| formula | space group | case | functional | remark | result |
|---|---|---|---|---|---|
| c-[C(CHC)CHCCHCHCH]* + O* → c-[C(CHC)CCCHCHCH]* + OH* on Ru(0001) | - | - | RPBE//rev-vdW-DF2 | not checked against measurements | reaction energy with each species adsorbed separately 0.46 eV |
| 3-layer stack of H-MoTe2 in AbA CaC AcA stacking | - | stacking notation starts at the bottom, capitals mark anions | r2SCAN+rVV10 | - | fixed lattice constant (a = a_monolayer) 3.536 angstrom |
| cubic indium sesquioxide | - | nitrogen substituting for oxygen, net charge +3, 2 unpaired e⁻, N relaxes away from the ideal site, 1E20 defects/cc, no scattering by free electrons or holes | r2SCAN + T-matrix and Boltzmann transport | this method missed its lab check on dopants that give free carriers; the defect's scattering is probably a little low; leaves out scattering by the defect's spin or reorientation; rough, as an atom is too loosely held to be harmonic | LTC at 300 K with the defect modelled solely by changes in interatomic force constants 8.38 W/(m K) |
| Si3N4/Al0.25Ga0.75N (polar faces) | - | N atom (bonded to 1 H at 1.02 Å and 3 Si at 1.79 to 1.91 Å; 3.4 Å from the defect's centre; 3.2 Å into the amorphous Si3N4 from the interface at the metal face (0001) of Al0.25Ga0.75N) at an N vacancy (charge 0; spin moment 1 μB; 3.4 Å into the amorphous Si3N4 from the interface at the metal face (0001) of Al0.25Ga0.75N) in a stack | PBEsol ΔSCF on HSE06 geometries | atoms' shifts narrowly missed their lab check; one small model of the interface; the mean of any spin-split line; includes this model's interface dipole | N 1s CLS vs. the mean BE in the defect-free Al0.25Ga0.75N interior 2.25 eV |
| gas-phase dissociation ZnEtI⁻ → ZnI + C2H5⁻ | - | - | ωB97M-V//ωB97X-D3(BJ) | not checked against measurements | D(0 K) 3.49 eV |
| B19 MoIr | Pmma | - | DFT-r2SCAN | not checked against measurements | spin-summed Fermi surface area 44.7 Å⁻²; average carrier speed at the Fermi level 6.81 ×10⁵ m/s; DOS at EF 0.649 states/(eV atom) |
| hydroxylated β-Ga2O3(010), with 5.8 terminal OH and 5.8 bridging OH per nm² | - | band of the O-H stretch of hydrogen-bonded OH bonded to Ga (2 modes per cell), 1.4 nm² cell | DFT-PBEsol | such values missed their lab check in r2SCAN+rVV10 | intensity-weighted centroid of the harmonic frequencies 3252 cm⁻¹ |
| GaF3(01-12) slab at its fivefold-coordinated site | - | reaction Ga(NMe2)* + 2 F* → Ga vacancy + GaF2(NMe2)(g) at a top Ga atom (originally bonded to 5 F), lateral cell area of 2.01 nm² | rev-vdW-DF2//r2SCAN+rVV10 | not checked against measurements; a state may be metastable; a structure isn't fully relaxed; its electronic state is in doubt | etch product desorption energy 2.68 eV |